Task: estimate the rev-vdW-DF2 result for a neutral missing Se atom (VSe) (site 4 of 10) in Hf2Ta2TiSe10 in #156 (45-atom host supercell, chemical potentials taken from the elemental phases) (remark: doubtful: it includes the strain energy of another functional's geometry).
Answer: formation energy 3.56 eV

Task: estimate the MACE-MPA-0+D3(BJ) (machine-learned potential) result for a neutral missing Li atom (VLi) in a sheet of LiOH (24-atom host supercell, chemical potentials taken from the elemental phases).
Answer: formation energy 4.27 eV

Task: estimate the GGA-PBEsol result for a neutral missing Zn atom (VZn) (site 1 of 3) in Zn3TeO6 in #146 (40-atom host supercell, chemical potentials taken from the elemental phases).
Answer: formation energy 5.56 eV

Q: What does DFT-LDA give for a neutral Al vacancy (site 1 of 6) in Al6PAs3Sb2 in Pmm2 (24-atom cell, from the pure elements)?
A: The formation energy is 3.81 eV.

Q: What does SevenNet-l3i5 (machine-learned potential) give for a neutral Se antisite on the Cd site (SeCd) in zinc-blende CdSe in #216 (Se-rich case, periodic cell with 32 atoms)?
A: The formation energy is 1.10 eV.

Task: estimate the DFT-LDA result for a neutral missing N atom (VN) (site 4 of 4) in Hf5ZrN6 in #10 (24-atom host supercell, chemical potentials taken from the elemental phases) (remark: doubtful: it includes the strain energy of another functional's geometry).
Answer: formation energy 4.45 eV

Q: What does GGA-PBEsol give for a neutral Si-on-Ni antisite in CoNi3Si8 in Pm-3m (24-atom cell, from the pure elements)?
A: The formation energy is 3.26 eV.

Task: estimate the PET-OMat-S+D3(BJ) (machine-learned potential) result for a neutral Al antisite on the In site (AlIn) (site 3 of 3) in ScIn3Al2N6 in #8 (36-atom host supercell, chemical potentials taken from the elemental phases).
Answer: formation energy -2.48 eV

Q: What does SCAN give for a neutral P antisite on the B site (PB) in c-BP (P-rich case, periodic cell with 54 atoms) (remark: doubtful: it includes the strain energy of another functional's geometry)?
A: The formation energy is 2.82 eV.

Task: estimate the DFT-LDA result for a neutral Si-on-Ge antisite (site 3 of 8) in Ge2Si in P3m1 (36-atom cell, Si-rich) (remark: doubtful: it includes the strain energy of another functional's geometry).
Answer: formation energy 0.18 eV

Task: estimate the SevenNet-0 (machine-learned potential) result for a neutral missing C atom (VC) (site 5 of 5) in HfTa2Nb2C5 in #8 (30-atom host supercell, chemical potentials taken from the elemental phases).
Answer: formation energy 0.94 eV

Q: What does DFT-LDA give for a neutral missing O atom (VO) (next to 4 Y) in Y2Ru2O7 pyrochlore (44-atom host supercell, chemical potentials taken from the elemental phases)?
A: The formation energy is 6.49 eV.

Task: estimate the PET-OMat-S (machine-learned potential) result for a neutral missing Ga atom (VGa) in InGa2Sb3 in #8 (30-atom host supercell, chemical potentials taken from the elemental phases).
Answer: formation energy 1.88 eV

Q: What does GGA-PBE give for a neutral missing Si atom (VSi) in C40 CrSi2 (Si-rich case, periodic cell with 27 atoms)?
A: The formation energy is 1.65 eV.

Q: What does DFT-LDA give for a neutral H interstitial (H(i)) in HfZrCN in #160 (28-atom host supercell, chemical potentials taken from the elemental phases)?
A: The formation energy is 1.00 eV.

Task: estimate the GGA-PBEsol result for a neutral missing Ni atom (VNi) in IrCoNiAl3 in #99 (24-atom host supercell, chemical potentials taken from the elemental phases).
Answer: formation energy 1.22 eV

Task: estimate the r2SCAN meta-GGA result for a neutral P vacancy (site 1 of 2) in Al6P5N in P31m (36-atom cell, from the pure elements) (remark: doubtful).
Answer: formation energy 4.16 eV

Q: What does GGA-PBEsol give for a neutral missing Ga atom (VGa) (next to 4 Sb) in Ga3AsSb2 in #119 (30-atom host supercell, chemical potentials taken from the elemental phases)?
A: The formation energy is 1.84 eV.

Q: What does GGA-PBEsol give for a neutral Ni-on-Co antisite (site 2 of 2) in Co3NiSi8 in Cmmm (24-atom cell, from the pure elements)?
A: The formation energy is 0.17 eV.

Q: What does PET-OMat-S+D3(BJ) (machine-learned potential) give for a neutral O vacancy in MgO in Fm-3m (32-atom cell, Mg-rich)?
A: The formation energy is 1.51 eV.

Q: What does MACE-MPA-0 (machine-learned potential) give for a neutral Ca vacancy in CaPt3O4 in Pm-3n (32-atom cell, from the pure elements)?
A: The formation energy is 4.97 eV.

Task: estimate the r2SCAN+rVV10 result for a neutral missing Te atom (VTe) (site 4 of 6) in BiSb3Te6 in #8 (30-atom host supercell, chemical potentials taken from the elemental phases) (remark: doubtful: it includes the strain energy of another functional's geometry).
Answer: formation energy 1.45 eV

Q: What does GGA-PBEsol give for the neutral Sn self-interstitial (Sn(i)) in SnPtS3Se in #46 (24-atom host supercell, chemical potentials taken from the elemental phases) (remark: doubtful)?
A: The formation energy is 0.18 eV.

Task: estimate the PET-OMAD-S (machine-learned potential) result for a neutral Y antisite on the Al site (YAl) (14-fold site) in YCu4Al8 in #71 (26-atom host supercell, chemical potentials taken from the elemental phases).
Answer: formation energy 0.63 eV